We ran DD-PBE0 on F at an interstitial site in amorphous In-Ga-Zn oxide (In:Ga:Zn = 4:2:3 at. ratio) (Fermi level at the conduction band edge, relative to ½F₂) (remark: a learned potential made the glass; not checked against measurements) and found that its formation energy standard deviation among defect sites, charge -1 is 0.49 eV.
When the isolated neutral In–Tl diatomic system (lowest electronic state found, head-on collision, vs. center-of-mass energy) is calculated with scalar-relativistic MP2 (remark: not checked against measurements), the distance of closest approach at 300 eV is 1.028 Å.
When the point defect Nᵢ in zinc-blende GeSi (ordered approximant, net defect charge -1 e) is calculated with hybrid DFT (HSE06) (remark: from a small supercell, whose images affect the defect strongly), the interatomic distance r(N–Ge) to the 2nd through 3rd closest Ge atoms is 3.19 Å and the k_stretch(N–Ge) for the 2nd–3rd closest Ge atoms to N is 0.8 eV/Å².
When wurtzite-structure GaN with 50% of its cation sites occupied by Sc (film orientation (0001), biaxial strain 0%, one Ga₂₄Sc₂₄N₄₈ SQS, switching path: uniform, via layered hexagonal) is calculated with DFT (PBEsol) (remark: the same calculation in r2SCAN+rVV10 missed its lab check; real films switch at far lower fields), the intrinsic coercive field from the maximum slope of the switching path, forward is 14.3 MV/cm and the ideal coercive field from the steepest point of the switching energy profile, backward is 14.1 MV/cm.
We ran transition-state theory on ωB97M-V//r2SCAN+rVV10 on bis(cyclopentadienyl)ruthenium adsorbed on (0001) face of 4H-SiC with a single hydrogen atom on every outermost silicon (0.98 nm² periodic slab, gas held at 10 Pa) (remark: not checked against measurements; on the hexagonally stacked one of this polytype's two terraces) and found that its log₁₀ of the equilibrium fractional surface coverage of the undissociated molecule at 250 °C, reactions excluded is -8.0.
We ran CCSD(T)//ωB97X-D3(BJ) on the EI fragmentation PtBr₂(CO) + e⁻ → [CO]⁺ + PtBr₂ + 2e⁻ (gas phase) (remark: not checked against measurements) and found that its thermochemical onset at 0 K is 15.61 eV.
When RuO4 adsorbed on a full inhibitor layer of isopropanol (bound by iPrOH → C3H7O* + ½ H2; 3.8 per nm²), less one molecule per cell, on clean Ru(0001) (1.57 nm² periodic slab model) is calculated with r2SCAN+rVV10, the closest O···Ru contact, O of the molecule to Ru of the surface is 1.94 Å, the height of the precursor's Ru relative to the undisturbed layer's topmost non-H atom is -0.9 Å and the Bader net charge of the adsorbate is -1.51 e.
When wurtzite GaN with substitutional Mg on 18.8% of cations, charge-compensated by N vacancies on 6.25% of the N sublattice (single-domain, fully relaxed Ga₃₉Mg₉N₄₅ supercell, one special quasi-random structure) is calculated with r2SCAN+rVV10 (remark: not checked against measurements), the piezoelectric stress coefficient e33 is 0.94 C/m², the piezoelectric stress coefficient e31 is -0.42 C/m², the piezoelectric stress coefficient e15 is -0.32 C/m² and the effective piezoelectric stress coefficient e31,f of a clamped film is -0.70 C/m².
When gaseous TiCp2(NH2)2 is calculated with PBE0-D3(BJ), the shortest Ti-C distance, centre to ligand is 2.400 Å, the max. Ti-C bond length (central atom to ligand) is 2.421 Å, the central-atom-to-ligand Ti-N distance is 1.958 Å, the intrinsic atomic orbital charge on the central Ti is 1.28 e and the QTAIM atomic charge q(Ti) at the central atom is 1.97 e.
We ran transition-state theory on rev-vdW-DF2//r2SCAN+rVV10 (no better than guessing on published processes) on the initial uptake of HfCl4 after the inhibitor benzaldehyde (100 Pa; a layer with a one-molecule gap in each cell wherever it stays) on bare W(110) vs. amorphous Si₃N₄, NH₂ and NH densities 4.3 and 4.3 nm⁻² (precursor supplied at 10 Pa) (remark: this method missed its lab check on sticking probabilities; first steps on ideal surfaces, not a film's selectivity; one patch of a glass that a learned potential made; the slab has a lower form; this approach missed its lab check on selectivity; uptake on Si3N4 may be too high; uptake on W(110) may be too high) and found that its log10 uptake rate on W(110) minus log10 uptake rate on Si₃N₄ at 150 °C is 0.0, its log10 uptake rate on W(110) minus log10 uptake rate on Si₃N₄ at 250 °C is 0.0 and its log10 uptake rate on W(110) minus log10 uptake rate on Si₃N₄ at 350 °C is 0.0.
When TiO₂:In,Ta (α-PbO₂ type, 2 In_Ti + 2 Ta_Ti per 8 f.u.) (stress-free P-1 cell, most stable atomic arrangement found) is calculated with r2SCAN+rVV10 (remark: not checked against measurements; the α-PbO2-type cell's phonons weren't tested), the average In–ligand bond length is 2.154 Å, the effective CN of In atoms is 5.9, the average Ta–ligand bond length is 1.970 Å, the effective CN of Ta atoms is 5.6, the average Ti–ligand bond length is 1.934 Å and the effective CN of Ti atoms is 5.3.
When the gas-phase reaction Mg(OtBu)2 → Mg(OH)(OtBu) + Me2C=CH2 is calculated with CCSD(T)//PBE0-D3(BJ) (remark: not checked against measurements), the enthalpy change of the reaction at 298 K is 60.1 kJ mol⁻¹.
We ran DD-PBE0 on N-doped amorphous In-Zn-O (one N_O, In:Zn = 1:1) (remark: a learned potential made the glass; not checked against measurements, and a related check on crystals missed; a single hole may be bound too weakly) and found that its standard deviation over sites of the effective correlation energy U is 0.53 eV.
When thermal ALD, film: NiSi, starting surface: NiSi(111), mixed Ni/Si termination, pulse sequence: Ni(CO)₄, SiH₄ (doses: 10 Pa for 2 s then 100 Pa for 10 s, with 5 s purges) is calculated with a mean-field microkinetic model on optB88-vdW//rev-vdW-DF2 (worse than guessing on published processes) (remark: this model missed its lab check; growth from the precursor alone may be false; the model has no sink for the precursor's carbon, so any that stays limits growth; no growth of NiSi, with solid C favoured; that may be false, as this functional puts deposition too far uphill; not yet steady), the net growth per cycle (GPC) of Ni at 100 °C is 0.00 atoms/nm² and the net growth per cycle (GPC) of Si at 100 °C is 0.0073 atoms/nm².
We ran rev-vdW-DF2 on r2SCAN+rVV10 geometries on one HCl molecule in non-crystalline SiO₂ with 1 mol of OH per 6 mol of Si (simulation cell Si₃₆O₇₅H₆) (site of lowest insertion energy in one supercell, nearest atom of the unperturbed glass 2.49 Å from its center, tightest contact H–O 1.69 Å) (remark: not checked against measurements; the glass is a bond-switching model) and found that its incorporation energy E_inc (free-gas reference, negative means bound) is -0.46 eV.
When a free-standing (101) film of 8 cation layers cut from polar orthorhombic (Pca21) HfO2 (polar axis c, 1×2 cell, with 1 × (OH⁻ added on the positive face and H⁺ added on the negative face) per 73 Å² cell) is calculated with r2SCAN+rVV10 (remark: not checked against measurements; sensitive to the arrangement of H; the k-mesh can miss a band edge), the ionization energy at the positive polar face is 5.30 eV, the ionization energy of the negative polar surface is 6.23 eV, the depth of the conduction band minimum below the vacuum level of the positive polar face is 2.19 eV, the electron affinity E_vac − E_C on the side with negative bound polarization charge is 3.12 eV and the theoretical energy band gap (counting any surface states) is 3.11 eV.
We ran LAK ΔSCF on r2SCAN geometries on a Zn atom (neighbours O at 1.87, 1.93, 2.07 and 2.10 Å; nearest metal In at 3.02 Å) in a-InGaZnO (In:Ga:Zn = 2:1:1) (melt-quench model no. 5, without defects) (remark: not checked against measurements; a learned potential made the glass) and found that its XPS chemical shift ΔE_b of the Zn 2p level relative to its mean in the defect-free film is 0.05 eV.
We ran r2SCAN on r2SCAN+rVV10 geometries on 180° domain wall on (010) in ferroelectric orthorhombic Pca2_1 HfO₂ with N substituted for O at the wall (Pbca-like wall, tetragonal mode reversed, polar layers in registry, charge state -1, defect at (0.25, 0.25, 0.25) in the nonpolar parent cell, 4-fold coordinated O site, one defect per 53 Å² of wall, wall motion with O passing through the cation plane) (remark: not checked against measurements) and found that its activation energy for motion of an equal area of pristine domain wall is 0.856 eV.
We ran ωB97M-V//ωB97X-D3(BJ) on the gas-phase dissociative electron attachment e⁻ + SeHMe → SeMe + H⁻ (remark: not checked against measurements) and found that its thermochemical onset at 0 K is 2.36 eV.
We ran DFT (r2SCAN) on interstitial Pd diffusion in quartz (O₂Si) [P3₂21, trigonal] (path: the lowest for long-range travel along one line, charge 0) (remark: a rival form or path lies close; not checked against measurements) and found that its migration barrier at a hydrostatic volumetric strain of -1.5% is 0.062 eV, its migration barrier at a hydrostatic volumetric strain of +1.5% is 0.050 eV, its diffusion barrier at -2% equibiaxial strain in the (001) plane is 0.067 eV, its diffusion barrier at +2% equibiaxial strain in the (001) plane is 0.068 eV, its diffusion barrier for the most favourable orientation under uniaxial [100] loading, strain -1% is 0.057 eV and its diffusion barrier for the most favourable orientation under uniaxial [100] loading, strain +1% is 0.044 eV.
We ran ωB97M-V//r2SCAN+rVV10 on RuCp2 adsorbed on fluorinated monoclinic ZrO2(-111), with 18.0 F per nm² (adsorbed without dissociation, 0.75/nm²) (remark: not checked against measurements; the surface is metastable, as it has a lower form; a bond of the surface opens) and found that its ΔE_ads (negative means binding) is -0.65 eV.
We ran harmonic transition-state theory on rev-vdW-DF2 on the reaction MoCp(CO)2(NO)* → MoCp(CO)(NO)* + CO* on Mo(321) precovered with 1.8 (Cp) per nm² (periodic surface cell of 1.67 square nanometres) (remark: this method missed its lab check on clean surfaces' barriers; may be too fast, as any rise to the separated fragments isn't counted) and found that its decadic logarithm of the reactive sticking coefficient at 300 °C in the absence of blocking by the layer is 0.0.
We ran ωB97X-D3(BJ) on gaseous SeF5⁺ (singlet, cation of: selenium pentafluoride) and found that its zero-point energy correction is 0.400 eV, its lowest harmonic wavenumber ν̃_min is 143 cm^-1 and its largest harmonic wavenumber is 872 cm^-1.
We ran DFT (r2SCAN) on a Ga atom (neighbours O at 1.86, 1.86 and 1.89 Å; nearest metal Ga at 3.08 Å; 1.73 Å from the defect) with the most spin in its sphere at an O vacancy (charge +1; the missing O was bonded to 1 In, 1 Ga and 1 Zn; nearest metals Ga at 1.7 Å, Zn at 2.0 Å, In at 2.5 Å, Ga at 3.1 Å and In at 3.5 Å) in a-InGaZnO (In:Ga:Zn = 1:3:2) (remark: a learned potential made the glass; this form is never the stable one in HSE06) and found that its spin-up minus spin-down s-electron count in the atomic PAW sphere is 0.079 electrons, its α minus β p-electron population in the atom's PAW sphere is 0.087 electrons and its local d spin magnetization in the PAW sphere is 0.013 electrons.
We ran HSE06 ΔSCF on the mean line of the regular As atoms inside the AlAs in a stack of pseudomorphic AlAs on GaAs(001) (remark: one small model of the interface; includes this model's interface dipole) and found that its ΔE_B(As 3d) relative to AsH₃(g) (solid from E_VBM of GaAs, gas from E_vac) is -8.48 eV.
We ran HISS on H at an interstitial site in amorphous In-Ga-Zn oxide (In:Ga:Zn = 1:4:1 at. ratio) (remark: a learned potential made the glass; leaves out levels buried in the valence band) and found that its σ_sites of the occupied KS H level, charge -1 is 0.29 eV.
When Ir on Al's site in alpha-Al2O3 [R-3c] (net spin 1 μB at charge -1 and 2 μB at charge -2) is calculated with DFT (r2SCAN) (remark: one charge is never the lowest (negative U); the spin is unsure; such energies were too low in their lab check), the vertical electron photoionization energy of the defect in charge state -2 is 2.69 eV and the photon energy of vertical emission on hole capture at charge -2, if radiative is 4.46 eV.
When a Ga atom (bonded to 4 O; 3.04 Å from the defect) at an O vacancy holding one H (charge -1; as H on metal; the missing O was bonded to 2 In and 1 Ga; nearest metals In at 1.8 Å, Ga at 2.1 Å, In at 2.4 Å, In at 3.5 Å and Ga at 3.5 Å) in a-InGaZnO₄ cooled at a rate of 270 × 10¹² K/s is calculated with HSE06 on r2SCAN geometries (remark: such values missed their lab check; a learned potential made the glass; it may ionize in a larger cell; metals trap two of the electrons, and in HSE06 such forms are almost never as stable as charge +1; the sign means little, as η is near 1), the ⁷¹Ga QCC (C_Q) is -15.9 MHz.
We ran r2SCAN+rVV10 on a bilayer of H-WSTe (S-W-Te from the bottom) on MoSe2 with its upper layer shifted 5/12 of the cell's long diagonal from AbA AbA stacking (sites lettered from the bottom, anions in capitals, strained to a common lattice, AbA BcB is at 1/3) (remark: not checked against measurements) and found that its ΔE_tot w.r.t. AbA BcB stacking is 10.22 meV per unit cell, its vertical distance between the nearest atomic planes of adjacent layers is 3.193 Å and its Δφ (electrostatic potential in vacuum, above minus below) is 1392.2 mV.
We ran DFT (r2SCAN) on polar orthorhombic HfO₂ whose cation sites are 6.25% Y and 3.12% Ce, with 1.56% of the O sites vacant to compensate (relaxed lattice parameters and positions (zero stress), one Hf₂₉Y₂CeO₆₃ SQS, no configurational averaging) and found that its cell parameter a is 5.267 Å, its unit-cell parameter b is 5.059 Å and its lattice constant c is 5.100 Å.
When vacancy-compensated Sc-doped Pca2₁ Hf₀.₅Zr₀.₅O₂, Sc on 12.5% of cation sites and vacancies on 3.12% of O sites ((001) film, biaxial strain ε = -2%, one quasi-random cation arrangement in a Hf₁₄Zr₁₄Sc₄O₆₂ cell) is calculated with DFT (PBEsol) (remark: not checked against measurements; the polar phase is strongly distorted), the cell parameter a is 5.105 Å, the unit-cell parameter b is 4.937 Å and the lattice constant c is 5.136 Å.
We ran r2SCAN molecular dynamics on the recoil ejection of Br from the surface of initially clean Cu(111) surface with Br at a coverage of 6.1 × 10¹⁴ cm⁻² (outward normal impulse on an outermost bromine atom bound to the surface via 3 copper neighbors, recoil energy 3.639 eV, one trajectory in a 0.66 nm² simulation cell at 0 K) and found that its strongest attractive force pulling the bromine atom back towards the surface is 1.78 eV/Å, its Br rise at F_max is 0.68 Å, its ejection angle from the surface normal as the Br clears the surface is 0 degrees, its in-plane E_k of the Br recoil as it escapes the surface is 0.00 eV, its kinetic energy E_k of the slab as the bromine atom comes free of the surface is 0.12 eV and its maximum substrate atom displacement at the moment of Br escape is 0.20 Å.